Compound	Symmetry	System	Functional	Remark	Result
Si(001)-(2×1):Cl	-	neutral P atom on Si's site, 2.36 nm² supercell	rev-vdW-DF2//r2SCAN+rVV10	r2SCAN+rVV10 missed its lab check	ΔE(9→top), negative when favorable 0.80 eV; E(layer 2) − E(layer 9) -0.06 eV; third-layer segregation energy between the dimer rows, referenced to the ninth layer, negative if favourable 0.20 eV; segregation energy from the ninth to the third atomic layer (under a dimer row), negative if favourable -0.11 eV; segregation energy from the ninth to the fourth atomic layer (between the dimer rows), negative if favourable 0.11 eV; segregation energy from layer 9 to layer 4 (beneath a dimer row), negative if favorable -0.10 eV
beta-Si3N4	P63/m	P on Si's site next to P on Si's site, charge -1, spin 1/2, about C1 symmetry, nucleus: Si with 4 N at 1.72 to 1.74 Å, 2.59 Å from the atom with the most spin	r2SCAN on HSE06 geometries	this charge is never the stable one	net spin within the atom's Voronoi cell 0.041 electrons